Calculated properties

amorphous Ga-Zn oxide (Ga:Zn = 1:1), O atom (bonded to 2 Ga and 1 Zn; 2.45 Å from the defect) at an O vacancy holding two H (charge +2; as one H on metal and a hydroxyl; the missing O was bonded to 2 Ga and 1 Zn; nearest metals Ga at 1.7 Å, Ga at 1.9 Å, Zn at 2.3 Å, Zn at 2.7 Å and Ga at 3.4 Å) / DFT-r2SCAN (remark: such values missed their lab check; a learned potential made the glass) / ¹⁷O quadrupole coupling constant (C_Q): 4.78 MHz / asymmetry η_Q of the quadrupole coupling tensor: 0.35
amorphous oxide of Ga and Zn in the atomic ratio 5:1, O atom (bonded to 3 Ga; 2.99 Å from the defect) at an O vacancy (charge 0; the missing O was bonded to 3 Ga; nearest metals Ga at 1.5 Å, Ga at 1.5 Å, Ga at 2.0 Å, Ga at 3.2 Å and Zn at 3.3 Å) / HSE06 on r²SCAN geometries (remark: such values missed their lab check; a learned potential made the glass) / ¹⁷O quadrupole coupling constant (C_Q): 4.69 MHz
amorphous In-Ga-Zn-O (In:Ga:Zn = 10:1:1), O atom (bonded to 4 In; 3.79 Å from the defect) at an O vacancy (charge 0; the missing O was bonded to 3 In and 1 Ga; nearest metals Ga at 1.7 Å, In at 1.9 Å, In at 2.4 Å, In at 2.9 Å and In at 3.5 Å) / DFT-r2SCAN (remark: such values missed their lab check; a learned potential made the glass) / ¹⁷O quadrupole coupling constant (C_Q): 3.23 MHz / asymmetry η_Q of the quadrupole coupling tensor: 0.84
amorphous In-Ga-Zn-O (In:Ga:Zn = 3:2:1), O atom (bonded to 2 In, 1 Ga and 1 Zn; 3.53 Å from the defect) at an O vacancy with one H 6.8 Å away (charge +1; as H on metal; the missing O was bonded to 2 In, 1 Ga and 1 Zn; the metals nearest to the vacant site are Zn at 1.9 Å, In at 1.9 Å, Ga at 2.3 Å, In at 2.5 Å and In at 3.4 Å) / LAK on r²SCAN geometries (remark: such values missed their lab check; a learned potential made the glass; includes a lasting rearrangement of the glass) / ¹⁷O quadrupole coupling constant (C_Q): 2.01 MHz
amorphous In-Ga-Zn-O (In:Ga:Zn = 1:4:1), O atom (bonded to 1 In and 2 Ga at 1.83 to 2.25 Å), defect-free, quenched sample 4 / r²SCAN with semicore states (remark: such values missed their lab check; a learned potential made the glass) / ¹⁷O quadrupole coupling constant (C_Q): 4.06 MHz
amorphous In-Ga-Zn-O (In:Ga:Zn = 1:3:2), O atom (bonded to 1 Ga and 2 Zn; 1.63 Å from the defect) at interstitial H (charge +1; as a hydroxyl; nearest metals Ga at 2.3 Å, Zn at 2.4 Å, Zn at 2.5 Å, Zn at 2.7 Å and Ga at 2.9 Å) / DFT-r2SCAN (remark: such values missed their lab check; a learned potential made the glass; includes a lasting rearrangement of the glass) / ¹⁷O quadrupole coupling constant (C_Q): 3.99 MHz / asymmetry η_Q of the quadrupole coupling tensor: 0.85
amorphous oxide of In and Zn in the atomic ratio 1:2, O atom (bonded to 3 In and 1 Zn; 3.95 Å from the defect) at interstitial H (charge +1; as a hydroxyl; nearest metals Zn at 2.5 Å, Zn at 2.5 Å, Zn at 2.7 Å, Zn at 2.7 Å and In at 2.8 Å) / LAK on r²SCAN geometries (remark: such values missed their lab check; a learned potential made the glass; the sign means little, as η is near 1) / ¹⁷O quadrupole coupling constant (C_Q): 2.18 MHz
amorphous InGaZnO4, O atom (bonded to 1 In, 1 Ga and 1 Zn; 3.56 Å from the defect) at an O vacancy holding one H (charge -1; as H on metal; the missing O was bonded to 2 Ga and 1 Zn; nearest metals Ga at 1.4 Å, Zn at 1.9 Å, Ga at 2.3 Å, Ga at 3.0 Å and Zn at 3.4 Å) / HSE06 on r²SCAN geometries (remark: such values missed their lab check; a learned potential made the glass; it may ionize in a larger cell; metals trap two of the electrons, and in HSE06 such forms are almost never as stable as charge +1) / ¹⁷O quadrupole coupling constant (C_Q): 5.51 MHz
amorphous Ga-Zn oxide (Ga:Zn = 2:1), O atom (bonded to 2 Ga and 1 Zn; 4.00 Å from the defect) at an O vacancy with one H 2.8 Å away (charge -1; as H on metal; the missing O was bonded to 2 Ga and 1 Zn; the metals nearest to the vacant site are Ga at 1.5 Å, Ga at 1.5 Å, Zn at 2.6 Å, Ga at 3.5 Å and Zn at 3.5 Å) / HSE06 on r²SCAN geometries (remark: such values missed their lab check; a learned potential made the glass; metals trap two of the electrons) / ¹⁷O quadrupole coupling constant (C_Q): 6.16 MHz
amorphous oxide of In and Ga in the atomic ratio 2:1, O atom (bonded to 2 In and 1 Ga; to 3 In and 1 Ga without the defect; 3.56 Å from the defect) at interstitial H (charge -1; as a hydroxyl; nearest metals Ga at 2.4 Å, In at 2.5 Å, In at 2.6 Å, In at 2.6 Å and In at 2.9 Å) / HSE06 on r²SCAN geometries (remark: such values missed their lab check; a learned potential made the glass; it may ionize in a larger cell; metals trap two of the electrons, and in HSE06 such forms are almost never as stable as charge +1) / ¹⁷O quadrupole coupling constant (C_Q): 4.47 MHz
amorphous oxide of In and Ga in the atomic ratio 1:5, O atom (bonded to 1 In and 2 Ga; 3.94 Å from the defect) at an O vacancy holding one H (charge +1; as H on metal; the missing O was bonded to 1 In and 2 Ga; nearest metals Ga at 1.7 Å, In at 2.1 Å, Ga at 2.3 Å, Ga at 3.2 Å and Ga at 3.4 Å) / LAK on r²SCAN geometries (remark: such values missed their lab check; a learned potential made the glass; the sign means little, as η is near 1) / ¹⁷O quadrupole coupling constant (C_Q): -4.53 MHz
amorphous In-Ga-Zn-O (In:Ga:Zn = 2:3:1), O atom (bonded to 1 In and 2 Ga; 2.94 Å from the defect) at an O vacancy holding two H (charge +2; as one H on metal and a hydroxyl; the missing O was bonded to 1 In and 2 Ga; nearest metals Ga at 1.9 Å, In at 2.1 Å, Ga at 2.5 Å, In at 3.1 Å and Ga at 3.5 Å) / LAK on r²SCAN geometries (remark: such values missed their lab check; a learned potential made the glass) / ¹⁷O quadrupole coupling constant (C_Q): 5.60 MHz